Relaxed structures from a DFT study of Au on Si's site next to Se on Si's site in Si (Fd-3m)

They can include metastable forms and reference structures, such as a clean host or a free molecule. Learned potentials proposed many of the starting structures, and made any amorphous part.

A periodic cell (AuSeSi254, net moment 1 μB), relaxed in DD-r2SCAN (8.5% exact exchange):
256
Lattice="-10.8755 10.8755 10.8755 10.8755 -10.8755 10.8755 10.8755 10.8755 -10.8755" pbc="T T T"
Si 9.516 9.516 -9.516
Si 10.874 8.155 -8.157
Si 8.157 10.873 -8.155
Si 9.515 6.799 -6.797
Si 6.799 9.515 -6.793
Si 12.233 9.515 -6.8
Si 10.871 5.437 -5.437
Si 8.161 8.155 -5.431
Si 13.592 8.152 -5.444
Si 10.875 10.873 -5.438
Si 8.155 13.592 -5.438
Si 4.068 4.089 -4.068
Si 9.51 4.078 -4.079
Si 6.796 6.796 -4.077
Si 12.233 6.799 -4.08
Si 4.081 9.515 -4.074
Si 9.521 9.519 -4.07
Si 6.791 12.233 -4.084
Si 5.433 2.721 -2.721
Si 10.871 2.719 -2.72
Si 2.719 5.448 -2.708
Si 8.158 5.441 -2.715
Si 13.586 5.416 -2.74
Si 5.444 8.158 -2.712
Si 10.887 8.158 -2.705
Si 2.722 10.876 -2.717
Si 8.15 10.88 -2.724
Si 5.438 13.597 -2.722
Si 2.716 16.279 -2.682
Si 4.076 1.36 -1.36
Si 9.515 1.359 -1.358
Si 20.391 1.357 -1.358
Si 1.36 4.078 -1.359
Si 6.796 4.079 -1.36
Si 12.233 4.077 -1.358
Si 17.681 4.064 -1.369
Si 4.08 6.804 -1.353
Si 9.518 6.804 -1.352
Si 14.98 6.756 -1.4
Si 1.362 9.517 -1.358
Si 6.808 9.516 -1.353
Si 4.082 12.234 -1.358
Si 9.511 12.235 -1.37
Si 4.076 17.668 -1.353
Si 1.357 20.388 -1.358
Si 1.357 14.929 -1.334
Si 13.572 8.075 -0.081
Si 0 -0.001 0.001
Si 5.436 0.004 0
Si 10.874 -0.001 -0.001
Si 16.304 -0.002 0.008
Si 2.722 2.722 0
Si 8.161 2.725 -0.001
Si 13.592 2.712 -0.005
Si 19.034 2.711 0.002
Si 0.005 5.436 0.002
Si 5.444 5.444 0.002
Si 16.316 5.41 -0.007
Si 10.887 5.452 0.002
Si 2.722 8.162 0.005
Si 8.181 8.175 0.018
Si 0.002 10.876 0.001
Si 5.445 10.877 0.002
Si 2.722 13.58 0.014
Si 2.714 19.029 0.001
Si 4.072 -1.355 1.358
Si 9.516 -1.359 1.36
Si 14.947 -1.362 1.364
Si 1.361 1.36 1.357
Si 6.799 1.363 1.358
Si 12.233 1.357 1.359
Si 17.671 1.355 1.361
Si -1.35 4.067 1.356
Si 4.081 4.082 1.358
Si 9.521 4.087 1.362
Si 14.952 4.065 1.359
Si 1.362 6.799 1.36
Si 6.808 6.803 1.36
Si 12.234 6.81 1.4
Si -1.355 9.515 1.359
Si 4.084 9.518 1.362
Si 9.555 9.534 1.377
Si 1.359 12.23 1.368
Si 6.807 12.234 1.36
Si 4.081 14.95 1.363
Si 1.355 17.667 1.361
Si 5.428 -2.711 2.717
Si 10.876 -2.719 2.718
Si 16.312 -2.719 2.723
Si 2.715 0 2.717
Si 8.157 0.002 2.716
Si 13.59 -0.002 2.72
Si 0.005 2.714 2.721
Si 5.434 2.717 2.718
Si 10.875 2.719 2.717
Si 16.312 2.712 2.721
Si -2.702 5.417 2.725
Si 2.722 5.44 2.719
Si 8.15 5.432 2.724
Si 13.595 5.421 2.72
Si 0.002 8.157 2.719
Si 5.445 8.158 2.721
Si -2.714 10.874 2.718
Si 2.722 10.875 2.719
Si 8.171 10.88 2.724
Si -0.004 13.593 2.721
Si 5.444 13.592 2.718
Si -2.723 16.316 2.723
Si 2.717 16.309 2.718
Si 10.89 8.175 2.773
Si 9.515 -4.077 4.076
Si 14.952 -4.079 4.079
Si 6.796 -1.358 4.074
Si 12.236 -1.362 4.079
Si -1.36 1.358 4.078
Si 4.073 1.36 4.075
Si 9.516 1.359 4.077
Si 14.949 1.356 4.079
Si 1.359 4.082 4.076
Si 6.791 4.073 4.077
Si 12.228 4.073 4.086
Si 17.671 4.072 4.078
Si -1.362 6.801 4.075
Si 4.082 6.798 4.078
Si 9.511 6.786 4.079
Si 14.92 6.795 4.091
Si 1.359 9.525 4.073
Si 6.807 9.516 4.078
Si -1.364 12.24 4.084
Si 4.084 12.232 4.076
Si 1.357 14.953 4.079
Si 4.079 17.669 4.075
Si 12.236 9.448 4.211
Si 10.877 -5.435 5.436
Si 16.308 -5.44 5.44
Si 8.159 -2.717 5.43
Si 13.597 -2.719 5.441
Si 5.437 0.002 5.431
Si 10.881 0.002 5.433
Si 16.31 -0.002 5.436
Si 2.717 2.721 5.436
Si 8.155 2.718 5.436
Si 13.593 2.717 5.44
Si -5.434 5.44 5.433
Si -0.002 5.443 5.434
Si 5.438 5.434 5.44
Si 10.87 5.433 5.447
Si -2.735 8.155 5.429
Si 2.722 8.171 5.424
Si 8.159 8.154 5.443
Si -0.004 10.877 5.436
Si 5.444 10.874 5.435
Si -2.733 13.595 5.438
Si 2.717 13.587 5.431
Si 5.44 16.305 5.429
Si 13.573 8.102 5.514
Si 10.86 10.846 5.471
Si 6.805 -4.089 6.783
Si 12.236 -4.078 6.798
Si 4.076 -1.36 6.784
Si 9.525 -1.363 6.787
Si 1.352 1.367 6.793
Si 6.795 1.359 6.791
Si 12.234 1.357 6.801
Si -1.364 4.082 6.791
Si 4.073 4.079 6.799
Si 9.512 4.072 6.801
Si 14.949 4.08 6.798
Si 12.231 6.745 6.85
Si -4.086 6.801 6.801
Si 1.357 6.823 6.773
Si 6.796 6.796 6.798
Si -6.804 9.507 6.806
Si -1.372 9.522 6.79
Si 4.081 9.519 6.794
Si 9.492 9.517 6.826
Si -4.086 12.229 6.798
Si 1.357 12.236 6.797
Si 6.807 12.232 6.792
Si 4.082 14.942 6.785
Si 5.441 -2.726 8.13
Si 2.72 0.001 8.141
Si 8.173 0.006 8.136
Si 2.716 5.475 8.123
Si -0.009 8.162 8.146
Si 5.44 13.585 8.149
Si 10.877 -8.159 8.16
Si 8.161 -5.444 8.151
Si 10.881 -2.717 8.155
Si -0.005 2.728 8.152
Si 5.442 2.713 8.16
Si 10.873 2.715 8.162
Si -2.721 5.44 8.155
Si 8.154 5.436 8.159
Si 10.869 8.15 8.164
Si -5.442 8.159 8.165
Si 5.437 8.159 8.157
Si -2.724 10.879 8.16
Si 2.717 10.874 8.153
Si 8.139 10.872 8.177
Si 9.525 -4.087 9.508
Si 6.832 -1.387 9.473
Si 1.359 -1.319 9.529
Si 4.045 1.371 9.514
Si 9.513 1.356 9.52
Si -4.08 4.079 9.515
Si 1.355 4.131 9.464
Si 6.79 4.081 9.52
Si -1.363 6.804 9.512
Si 4.076 6.803 9.511
Si 9.512 6.793 9.524
Si -4.079 9.518 9.52
Si 1.355 9.517 9.511
Si 6.785 9.516 9.529
Si 4.079 12.231 9.513
Si 5.513 0.023 10.789
Si 2.697 2.795 10.821
Si 8.175 -2.725 10.87
Si 0.014 0.054 10.894
Si -2.716 2.724 10.873
Si 8.14 2.709 10.874
Si -5.438 5.438 10.878
Si -0.006 5.445 10.869
Si 5.434 5.446 10.878
Si 10.867 5.427 10.881
Si -2.721 8.16 10.876
Si 2.714 8.158 10.873
Si 8.154 8.157 10.88
Si 6.832 -4.122 12.208
Se 4.155 -1.435 12.16
Si 1.36 1.492 12.168
Si -1.383 4.107 12.236
Si 4.072 4.087 12.227
Si 9.503 4.071 12.241
Si -4.091 6.81 12.235
Si 1.357 6.798 12.232
Si 6.796 6.801 12.237
Si 6.779 1.36 12.265
Si 5.513 -2.806 13.618
Si 5.399 2.717 13.612
Si -0.015 2.752 13.565
Si 2.713 5.44 13.595
Si -2.737 5.458 13.591
Au 2.461 0.122 13.717
Si -1.326 1.353 14.948
Si 1.35 4.08 14.95
Si 6.79 4.079 14.948
Si 6.779 -1.329 14.955
Si 4.043 1.382 14.977
Si -4.069 4.073 14.952
Si 5.399 0.017 16.312
Si -2.701 2.708 16.302
Si 2.707 2.733 16.328
Si 1.35 1.355 17.674
Si -1.353 4.074 17.668
Si 2.713 0.001 19.034

A periodic cell (AuSeSi254, charge -1), relaxed in DD-r2SCAN (8.5% exact exchange):
256
Lattice="-10.8755 10.8755 10.8755 10.8755 -10.8755 10.8755 10.8755 10.8755 -10.8755" pbc="T T T"
Si 10.885 8.167 -8.158
Si 8.157 10.873 -8.156
Si 9.532 6.815 -6.797
Si 6.798 9.514 -6.795
Si 5.441 5.436 -5.432
Si 10.877 5.441 -5.436
Si 8.164 8.159 -5.431
Si 8.152 13.596 -5.439
Si 4.07 4.094 -4.062
Si 9.519 4.081 -4.075
Si 6.798 6.8 -4.077
Si 12.235 6.801 -4.078
Si 4.077 9.513 -4.079
Si 9.518 9.522 -4.07
Si 6.779 12.234 -4.095
Si 5.441 2.724 -2.72
Si 10.877 2.72 -2.715
Si 8.159 5.442 -2.715
Si 13.589 5.422 -2.735
Si 2.724 5.453 -2.704
Si 5.44 8.159 -2.714
Si 10.886 8.159 -2.705
Si 2.721 10.876 -2.719
Si 8.132 10.882 -2.739
Si 5.435 13.601 -2.726
Si 2.711 16.293 -2.695
Si 6.798 4.08 -1.357
Si 12.235 4.078 -1.355
Si 9.515 6.805 -1.352
Si 14.974 6.765 -1.391
Si 1.362 9.515 -1.36
Si 6.799 9.517 -1.358
Si 4.08 12.236 -1.361
Si 9.486 12.231 -1.389
Si 9.532 1.359 -1.342
Si 4.077 6.808 -1.348
Si 1.359 14.937 -1.342
Si 13.57 8.089 -0.067
Si 5.436 0.004 -0.005
Si 10.885 -0.002 0.01
Si 16.304 -0.004 0.009
Si 2.72 2.718 -0.005
Si 8.164 2.725 0.002
Si 13.594 2.715 0
Si 19.037 2.712 -0.002
Si 0.007 5.432 -0.002
Si 5.44 5.442 0.003
Si 16.317 5.418 -0.004
Si 10.886 5.452 0.002
Si 2.722 8.165 0.009
Si 8.165 8.17 0.014
Si 0.003 10.875 0
Si 5.442 10.879 0.001
Si 2.72 13.585 0.01
Si 2.714 19.033 -0.005
Si 4.073 -1.354 1.355
Si 14.948 -1.364 1.365
Si 1.359 1.359 1.354
Si 6.798 1.361 1.358
Si 12.237 1.358 1.366
Si 17.673 1.356 1.359
Si -1.351 4.07 1.356
Si 4.077 4.078 1.357
Si 9.518 4.087 1.365
Si 14.952 4.071 1.361
Si 1.362 6.797 1.359
Si 6.799 6.798 1.361
Si 12.223 6.813 1.402
Si -1.353 9.518 1.361
Si 4.082 9.521 1.365
Si 9.537 9.523 1.367
Si 1.36 12.232 1.366
Si 6.805 12.235 1.36
Si 4.081 14.953 1.36
Si 1.357 17.671 1.358
Si 5.429 -2.71 2.716
Si 16.312 -2.724 2.723
Si 2.716 0.002 2.716
Si 8.157 0 2.717
Si 13.591 -0.003 2.722
Si 0.004 2.714 2.72
Si 5.427 2.709 2.717
Si 10.875 2.721 2.721
Si 16.313 2.715 2.719
Si -2.703 5.422 2.724
Si 2.721 5.437 2.719
Si 8.132 5.418 2.726
Si 13.593 5.43 2.72
Si 0.004 8.156 2.719
Si 5.442 8.158 2.723
Si -2.712 10.877 2.72
Si 2.721 10.878 2.722
Si 8.168 10.878 2.722
Si -0.002 13.594 2.721
Si 5.443 13.594 2.717
Si -2.699 16.337 2.726
Si 2.718 16.313 2.717
Si 10.849 8.151 2.772
Si 1.362 -1.353 4.077
Si 6.797 -1.36 4.076
Si 12.235 -1.365 4.078
Si -1.362 1.36 4.078
Si 4.071 1.356 4.077
Si 9.514 1.359 4.079
Si 14.947 1.358 4.075
Si 1.359 4.08 4.078
Si 6.779 4.062 4.078
Si 12.227 4.08 4.086
Si 17.668 4.078 4.078
Si -1.36 6.801 4.078
Si 4.08 6.796 4.08
Si 9.486 6.768 4.074
Si 14.911 6.813 4.09
Si 1.36 9.523 4.075
Si 6.805 9.516 4.079
Si 12.205 9.471 4.108
Si -1.361 12.243 4.086
Si 4.083 12.235 4.078
Si -4.05 14.983 4.074
Si 1.359 14.955 4.079
Si 2.718 -2.72 5.434
Si 8.162 -2.721 5.431
Si 13.596 -2.724 5.438
Si -0.001 0.001 5.44
Si 5.438 0 5.434
Si 10.88 0.001 5.433
Si 16.303 -0.002 5.428
Si 2.717 2.719 5.44
Si 8.152 2.717 5.439
Si 13.592 2.721 5.438
Si -0.002 5.441 5.436
Si 5.435 5.43 5.444
Si 10.867 5.44 5.446
Si -2.733 8.159 5.427
Si 2.72 8.167 5.428
Si 8.157 8.152 5.443
Si 10.87 10.837 5.443
Si -0.002 10.877 5.438
Si 5.443 10.874 5.438
Si -2.721 13.602 5.446
Si 2.718 13.589 5.433
Si 5.44 16.308 5.431
Si 13.541 8.151 5.464
Si -5.433 10.928 5.464
Si 6.805 -4.086 6.788
Si 12.236 -4.086 6.794
Si 4.076 -1.358 6.79
Si 9.524 -1.363 6.789
Si 1.351 1.367 6.799
Si 6.792 1.359 6.797
Si 12.234 1.359 6.799
Si -1.363 4.081 6.794
Si 4.072 4.075 6.806
Si 9.512 4.075 6.8
Si 14.948 4.087 6.795
Si -4.087 6.805 6.798
Si 1.359 6.815 6.781
Si 6.794 6.796 6.799
Si 12.239 6.768 6.827
Si -1.368 9.522 6.795
Si 4.081 9.517 6.797
Si 9.499 9.524 6.814
Si -4.05 12.231 6.827
Si 1.359 12.235 6.799
Si 6.804 12.234 6.794
Si 4.081 14.945 6.789
Si 8.164 -5.446 8.149
Si 5.441 -2.723 8.137
Si 2.717 0.001 8.149
Si 8.172 0.005 8.141
Si 2.711 5.462 8.137
Si -5.452 8.17 8.148
Si -0.007 8.159 8.149
Si 10.882 -2.721 8.151
Si -0.009 2.727 8.159
Si 5.435 2.708 8.171
Si 10.874 2.717 8.161
Si -2.724 5.442 8.154
Si 8.152 5.435 8.161
Si 5.435 8.154 8.161
Si 10.87 8.152 8.156
Si -2.699 10.882 8.181
Si 2.718 10.873 8.156
Si 8.141 10.869 8.172
Si 5.44 13.587 8.151
Si 6.805 -6.807 9.508
Si 12.236 -6.801 9.509
Si 9.525 -4.086 9.508
Si 6.829 -1.38 9.484
Si 1.347 -1.318 9.533
Si 4.036 1.371 9.533
Si 9.516 1.359 9.521
Si -4.081 4.08 9.515
Si 1.363 4.107 9.487
Si 6.789 4.079 9.524
Si -6.799 6.798 9.514
Si -1.362 6.8 9.515
Si 4.077 6.794 9.518
Si 9.514 6.796 9.519
Si -4.08 9.517 9.514
Si 1.357 9.514 9.515
Si 6.786 9.517 9.527
Si -6.798 12.235 9.508
Si 4.078 12.232 9.516
Si 5.505 0.024 10.808
Si 8.176 -2.723 10.872
Si -0.027 0.052 10.87
Si -2.718 2.724 10.872
Si 2.666 2.745 10.87
Si 8.142 2.708 10.878
Si -5.441 5.442 10.873
Si -0.006 5.436 10.872
Si 5.424 5.428 10.889
Si 10.869 5.43 10.878
Si -2.724 8.159 10.873
Si 2.714 8.152 10.877
Si 8.152 8.154 10.878
Si 6.829 -4.11 12.214
Se 4.134 -1.416 12.179
Si 1.33 1.388 12.19
Si -1.376 4.094 12.243
Si 4.071 4.057 12.242
Si 9.507 4.075 12.241
Si -4.09 6.808 12.236
Si 1.359 6.789 12.236
Si 6.795 6.794 12.236
Si -1.359 9.513 12.236
Si 9.516 9.517 12.232
Si 6.78 1.371 12.277
Si 5.505 -2.787 13.619
Si -0.006 2.724 13.556
Si 5.443 2.745 13.647
Si 2.716 5.426 13.597
Si -2.734 5.453 13.589
Si 0 8.151 13.593
Au 2.551 0.167 13.762
Si -1.331 1.353 14.948
Si 1.365 4.049 14.948
Si 6.78 -1.318 14.966
Si 4.123 1.388 14.983
Si -4.071 4.075 14.953
Si -6.797 6.797 14.951
Si -1.357 6.789 14.953
Si 4.077 6.789 14.954
Si 5.435 -5.424 16.303
Si -2.705 2.707 16.301
Si 2.757 2.724 16.319
Si 0.012 5.423 16.301
Si 1.365 1.353 17.644
Si 4.071 -1.352 17.652
Si -1.352 4.07 17.665
Si 2.716 0.003 19.021
Si 0.012 2.707 19.018
Si 1.359 -1.359 20.383
Si -1.357 1.358 20.384
Si 0 -0.002 21.746

A periodic cell (AuSeSi254, net moment 1 μB), relaxed in r2SCAN:
256
Lattice="-10.8885 10.8885 10.8885 10.8885 -10.8885 10.8885 10.8885 10.8885 -10.8885" pbc="T T T"
Si 9.528 9.527 -9.527
Si 10.887 8.165 -8.167
Si 8.166 10.886 -8.165
Si 9.527 6.807 -6.805
Si 6.807 9.526 -6.801
Si 12.247 9.527 -6.808
Si 13.608 8.162 -5.451
Si 10.884 5.443 -5.444
Si 8.17 8.165 -5.438
Si 10.888 10.887 -5.444
Si 8.165 13.608 -5.445
Si 4.073 4.094 -4.072
Si 9.521 4.083 -4.084
Si 6.804 6.804 -4.082
Si 12.248 6.807 -4.085
Si 4.086 9.526 -4.079
Si 9.532 9.53 -4.075
Si 6.799 12.248 -4.089
Si 5.439 2.724 -2.725
Si 10.884 2.722 -2.723
Si 8.167 5.447 -2.719
Si 13.603 5.423 -2.743
Si 2.722 5.455 -2.711
Si 5.45 8.168 -2.716
Si 10.9 8.167 -2.709
Si 2.725 10.888 -2.72
Si 8.16 10.893 -2.728
Si 5.445 13.613 -2.726
Si 2.719 16.299 -2.685
Si 4.081 1.361 -1.362
Si 9.527 1.361 -1.359
Si 20.415 1.358 -1.36
Si 1.362 4.083 -1.36
Si 6.804 4.084 -1.362
Si 12.248 4.081 -1.36
Si 17.702 4.069 -1.371
Si 4.085 6.812 -1.354
Si 9.529 6.812 -1.354
Si 14.998 6.764 -1.402
Si 1.364 9.528 -1.359
Si 6.816 9.528 -1.355
Si 4.087 12.249 -1.359
Si 9.522 12.25 -1.372
Si 4.081 17.689 -1.355
Si 1.358 20.412 -1.36
Si 1.359 14.946 -1.335
Si 13.587 8.084 -0.082
Si 0 -0.001 0
Si 5.443 0.004 0
Si 10.887 -0.001 -0.001
Si 16.323 -0.003 0.008
Si 2.725 2.725 0
Si 8.17 2.729 -0.001
Si 13.608 2.715 -0.004
Si 19.057 2.714 0.002
Si 0.005 5.442 0.002
Si 16.336 5.417 -0.007
Si 5.45 5.451 0.002
Si 10.9 5.458 0.001
Si 2.725 8.171 0.005
Si 8.19 8.184 0.018
Si 0.002 10.889 0.001
Si 5.452 10.89 0.002
Si 2.725 13.596 0.015
Si 2.717 19.052 0.001
Si 4.077 -1.357 1.359
Si 9.528 -1.361 1.361
Si 14.965 -1.363 1.366
Si 1.362 1.361 1.359
Si 6.807 1.365 1.36
Si 12.247 1.358 1.361
Si 17.692 1.356 1.363
Si -1.352 4.072 1.358
Si 4.086 4.087 1.36
Si 9.532 4.091 1.364
Si 14.97 4.07 1.36
Si 1.364 6.807 1.362
Si 6.816 6.811 1.362
Si 12.249 6.818 1.401
Si -1.356 9.527 1.361
Si 4.089 9.53 1.363
Si 9.566 9.545 1.379
Si 1.361 12.244 1.37
Si 6.815 12.249 1.362
Si 4.086 14.968 1.364
Si 1.357 17.688 1.362
Si 5.434 -2.714 2.72
Si 10.889 -2.722 2.721
Si 16.331 -2.722 2.726
Si 2.718 0.001 2.721
Si 8.166 0.002 2.72
Si 13.606 -0.002 2.723
Si 0.005 2.717 2.724
Si 5.441 2.72 2.721
Si 10.888 2.722 2.72
Si 16.332 2.715 2.724
Si -2.705 5.423 2.728
Si 2.725 5.446 2.722
Si 8.16 5.438 2.727
Si 13.611 5.428 2.723
Si 0.002 8.167 2.723
Si 5.452 8.168 2.724
Si -2.717 10.887 2.721
Si 2.725 10.888 2.722
Si 8.181 10.893 2.727
Si -0.004 13.609 2.724
Si 5.451 13.608 2.721
Si -2.726 16.336 2.726
Si 2.721 16.329 2.721
Si 10.902 8.184 2.775
Si 9.526 -4.082 4.081
Si 14.97 -4.084 4.084
Si 6.804 -1.36 4.079
Si 12.251 -1.364 4.084
Si -1.362 1.36 4.083
Si 4.078 1.361 4.08
Si 9.527 1.36 4.082
Si 14.966 1.357 4.084
Si 1.36 4.087 4.081
Si 6.799 4.077 4.082
Si 12.242 4.078 4.091
Si 17.692 4.077 4.083
Si -1.364 6.809 4.08
Si 4.087 6.807 4.083
Si 9.522 6.794 4.084
Si 14.938 6.803 4.095
Si 1.361 9.536 4.078
Si 6.815 9.528 4.083
Si 4.088 12.247 4.081
Si -1.366 12.254 4.088
Si 1.359 14.971 4.084
Si 4.084 17.69 4.079
Si 12.248 9.459 4.216
Si 10.89 -5.441 5.442
Si 16.328 -5.447 5.446
Si 8.168 -2.72 5.437
Si 13.613 -2.722 5.447
Si 5.443 0.001 5.437
Si 10.894 0.002 5.439
Si 16.329 -0.002 5.442
Si 2.721 2.724 5.442
Si 8.165 2.721 5.442
Si 13.609 2.72 5.447
Si -5.44 5.446 5.439
Si -0.002 5.449 5.441
Si 5.445 5.441 5.447
Si -2.738 8.164 5.435
Si 2.725 8.181 5.43
Si 8.169 8.164 5.45
Si -0.004 10.89 5.443
Si 5.451 10.887 5.442
Si -2.736 13.611 5.445
Si 2.72 13.603 5.437
Si 5.447 16.324 5.435
Si 10.883 5.439 5.454
Si 13.588 8.112 5.519
Si 10.873 10.859 5.478
Si 6.814 -4.093 6.792
Si 12.25 -4.083 6.806
Si 4.081 -1.362 6.792
Si 9.537 -1.364 6.795
Si 1.354 1.368 6.801
Si 6.803 1.36 6.799
Si 12.249 1.359 6.809
Si -1.365 4.087 6.799
Si 4.078 4.084 6.807
Si 9.523 4.077 6.809
Si 14.967 4.084 6.806
Si -4.09 6.809 6.809
Si 1.359 6.831 6.78
Si 6.804 6.804 6.806
Si -6.812 9.519 6.814
Si -1.374 9.534 6.798
Si 4.086 9.53 6.802
Si 9.503 9.528 6.835
Si -4.09 12.243 6.807
Si 6.815 12.247 6.8
Si 1.359 12.25 6.805
Si 4.087 14.959 6.793
Si 12.246 6.753 6.858
Si 5.447 -2.729 8.139
Si 8.183 0.006 8.145
Si 2.719 5.481 8.133
Si 10.89 -8.169 8.169
Si 8.171 -5.451 8.16
Si 10.894 -2.72 8.164
Si 2.723 0.001 8.15
Si -0.005 2.731 8.162
Si 5.448 2.717 8.169
Si 10.886 2.718 8.172
Si -2.724 5.446 8.165
Si 8.164 5.443 8.169
Si -5.449 8.169 8.174
Si -0.008 8.171 8.156
Si 5.444 8.169 8.166
Si 10.883 8.159 8.174
Si -2.726 10.892 8.17
Si 2.721 10.887 8.163
Si 8.148 10.885 8.187
Si 5.447 13.602 8.158
Si 9.537 -4.092 9.519
Si 6.84 -1.389 9.484
Si 1.36 -1.322 9.54
Si 4.05 1.373 9.525
Si 9.525 1.358 9.531
Si -4.085 4.083 9.527
Si 1.357 4.135 9.475
Si 6.798 4.086 9.531
Si -1.365 6.813 9.524
Si 4.081 6.811 9.522
Si 9.524 6.801 9.535
Si -4.084 9.529 9.531
Si 1.357 9.528 9.522
Si 6.793 9.528 9.541
Si 4.084 12.246 9.524
Si 5.52 0.024 10.801
Si 2.7 2.797 10.834
Si 8.184 -2.728 10.883
Si 0.014 0.053 10.906
Si -2.719 2.727 10.886
Si 8.15 2.713 10.887
Si -5.445 5.444 10.891
Si 10.88 5.434 10.894
Si -0.006 5.452 10.882
Si 5.44 5.452 10.891
Si -2.725 8.17 10.889
Si 2.717 8.167 10.886
Si 8.164 8.167 10.893
Si 6.84 -4.126 12.222
Se 4.155 -1.432 12.179
Si 1.36 1.493 12.182
Si 4.076 4.091 12.241
Si -4.096 6.818 12.25
Si 1.358 6.806 12.246
Si 6.788 1.362 12.28
Si -1.385 4.112 12.251
Si 9.515 4.076 12.256
Si 6.804 6.809 12.251
Si 5.52 -2.81 13.635
Si 5.407 2.72 13.628
Si -0.016 2.756 13.581
Si 2.717 5.446 13.612
Si -2.74 5.465 13.607
Au 2.462 0.128 13.739
Si 6.788 -1.331 14.973
Si -1.328 1.355 14.966
Si 4.05 1.385 14.996
Si -4.074 4.078 14.969
Si 1.352 4.084 14.967
Si 6.799 4.084 14.966
Si 5.407 0.017 16.331
Si -2.704 2.711 16.322
Si 2.711 2.737 16.348
Si 1.352 1.357 17.695
Si -1.355 4.078 17.689
Si 2.717 0.001 19.057
